First-principles data

formula, symmetry, case, theory, remark, result
bare ruthenium(0001), -, "reaction Ta(NtBu)(NMe2)3 → Ta(NtBu)(NMe2)2* + NMe2* (Ta(NtBu)(NMe2)3 = (tert-butylimido)tris(dimethylamido)tantalum) at a full inhibitor layer of (dimethylamino)trimethylsilane (bound by SiMe3(NMe2) → SiC5H14N* + ½ H2; 1.9 per nm²), less one molecule per cell,, in-plane cell area 1.57 nm²", r²SCAN+rVV10, not checked against measurements; an unconfirmed saddle, "energy of the transition state with respect to the separated reactants -2.20 eV; activation barrier from the adsorbed state 0.20 eV; shift of the transition-state energy by the inhibitor, inhibited less uninhibited surface, each at its best site 1.44 eV"
ZnGaInO4, "P2/m, No. 10", "V_In, ordered cation arrangement, at the In site with 6 O nearest neighbours, mean distance 2.19 Å, net magnetization 2 μB in charge state -1 and 1 μB in charge state -2", DD-r²SCAN, one charge is never the lowest (negative U); such values missed their lab check, "Franck–Condon energy EFC in final charge state -1, from the ground-state geometry of initial charge state -2 1.18 eV; Huang–Rhys factor on the q = -1 potential energy surface, starting from the q = -2 structure 37; effective phonon energy at charge -1, -1/-2 configuration coordinate 28 meV; Franck–Condon energy EFC in final charge state -2, from the ground-state geometry of initial charge state -1 1.30 eV; Huang–Rhys factor on the q = -2 potential energy surface, starting from the q = -1 structure 35; effective phonon energy at charge -2, -1/-2 configuration coordinate 33 meV"
low quartz (SiO2), -, "V_O-V_Si associate, N↑ − N↓ equivalent to 0 μB at q = 0 and 1 μB at q = -1, higher-lying local minimum at q = -1", HSE06, -, acceptor ionization energy (0/-) 3.80 eV; trap depth Ec − Et (0/-) 4.02 eV
clean surface of amorphous HfO2, -, "etch step *OH + *OH → *O + H2O(g) (H2O forming from OH and a neighbouring OH; once the site has reacted with 2 HF), 1.19 nm² slab cell", ωB97M-V//r²SCAN+rVV10, not checked against measurements; a better way to the gas may need less; one patch of a glass that a learned potential made, desorption energy (E_des) of the gas-phase product 1.10 eV
tetragonal P42/nmc HfO2 with Mg substituting 3.12% of the cation sites and charge-compensating vacancies on 1.56% of the O sites, -, "εxx = εyy = -3% referred to the polar phase's (001) plane, this phase's own lowest-energy orientation, one SQS realization, Hf31MgO63", PBEsol, "the same calculation in r2SCAN+rVV10 missed its lab check; the tetragonal cell is distorted, and is tetragonal only on average", "average low-frequency dielectric constant at constant strain 29.4; out-of-plane static dielectric constant at fixed strain, with the fourfold axis along the film normal 19.5; lowest principal low-frequency permittivity at constant strain, electronic plus ionic 19.5; middle eigenvalue of the static dielectric tensor at fixed strain 28.3; highest principal static relative permittivity at constant strain 40.3"
β-Si3N4, "P6_3/m, No. 176", "O_N-O_i associate, minimum-energy configuration at every charge state", HSE06, the supercell may bias an open shell's anisotropy; not checked against measurements, "minimum principal component of the elastic dipole tensor for q = 0 (positive = expansive) -0.2 eV; intermediate principal elastic dipole component, charge 0 (sign convention: positive = expansive) 6.1 eV; maximum eigenvalue of the elastic dipole tensor Pij for q = 0 (positive = expansive) 8.3 eV"
the reaction CH2C(O)O* → CHC(O)O* + H* on Mo(110), -, -, r²SCAN+rVV10//rev-vdW-DF2, the same calculation in rev-vdW-DF2 missed its lab check, activation energy from the adsorbed reactant 1.20 eV
H interstitial in an amorphous In-Zn mixed oxide (In:Zn = 5:1 by moles of metal), -, "-1 charge, hydroxyl H on an O linked to In at 2.18, 2.32, 2.32 Å, next O at 2.71 Å from H", r2SCAN, a learned potential made the glass; this method's wavenumbers just missed their lab check, "ω(O-H), harmonic stretch 3422 cm-1; r(O–H) 0.979 Å; Bader charge of the hydrogen atom 0.54 e"
SiCl* → Cl* + Si* on the Si-terminated (111) surface of CoSi2, -, -, rev-vdW-DF2, this method missed its lab check, activation energy from the adsorbed reactant 0.64 eV
tetragonal (P42/nmc) Hf0.5Zr0.5O2 with In on 6.25% of the cation sites and Ta on 6.25% of the cation sites, -, "stress-free, one quasi-random Hf14Zr14In2Ta2O64 cell", PBEsol, the same calculation in r2SCAN+rVV10 missed its lab check, "average low-frequency dielectric constant at constant strain 70.4; lowest principal low-frequency permittivity at constant strain, electronic plus ionic 19.1; middle eigenvalue of the static dielectric tensor at fixed strain 89.7; highest principal static relative permittivity at constant strain 102.5"
amorphous indium-gallium oxide (1:2 In:Ga), -, "Ga atom (bonded to 4 O; 3.03 Å from the defect) at an O vacancy holding one H (charge +1; as H on metal; the missing O was bonded to 4 Ga; nearest metals Ga at 1.8 Å, Ga at 2.0 Å, Ga at 2.2 Å, Ga at 2.2 Å and Ga at 3.3 Å)", r2SCAN, "not checked against measurements; a learned potential made the glass; without the cell's charged background, about 0.2 eV higher per unit of positive charge; with the core hole its sign may differ", "initial-state Ga 1s core-level shift (CLS) from the mean Ga binding energy in the defect-free film 0.29 eV; initial-state contribution to the Ga 1s binding energy shift, referenced to the same atom with no defect present 0.13 eV"
wurtzite ZnO, -, "V_O-H_i associate, N↑ − N↓ equivalent to 0 μB at q = +3 and 1 μB at q = +2, higher-lying local minimum at q = +2", HSE06 + one-dimensional multiphonon theory, "one charge is never the lowest (negative U); the pair isn't bound at some charges; from an extrapolated curve; near or past the s-wave limit, so it only shows fast capture; such values missed their lab check badly, and real capture can be far faster", "direct multiphonon-emission cross section for conduction-band electron capture at 300 K, q = +3 1.9e-11 cm²; direct multiphonon-emission cross section for conduction-band electron capture at 150 K, q = +3 4.3e-11 cm²; direct multiphonon-emission cross section for conduction-band electron capture at 450 K, q = +3 1.1e-11 cm²; direct multiphonon electron capture coefficient at 300 K for the defect in charge state +3 0.00045 cm³/s; Eσ for electron capture near 300 K, initial charge state q = +3 -0.03 eV"
isolated Be⁰–Se⁰ atom pair, -, "different orbitals for different spins, lowest state found", scalar-relativistic r²SCAN, -, number of excess majority-spin electrons at a distance of 0.9 Å 0.00; number of excess majority-spin electrons at a distance of 1 Å 0.00; number of excess majority-spin electrons at a distance of 1.1 Å 0.00; number of excess majority-spin electrons at a distance of 1.2 Å 0.00; number of excess majority-spin electrons at a distance of 1.3 Å 0.00; number of excess majority-spin electrons at a distance of 1.4 Å 0.00
gas-phase reaction SiCl2(OiPr)2 → SiCl2(OiPr) + OiPr, -, -, a collision-limit estimate on ωB97M-V//PBE0-D3(BJ), not checked against measurements, log10 of the upper limit to the high-pressure-limit rate constant (s⁻¹) at 200 °C -35.4; log10 of the upper limit to the high-pressure-limit rate constant (s⁻¹) at 300 °C -25.5; log10 of the upper limit to the high-pressure-limit rate constant (s⁻¹) at 400 °C -18.6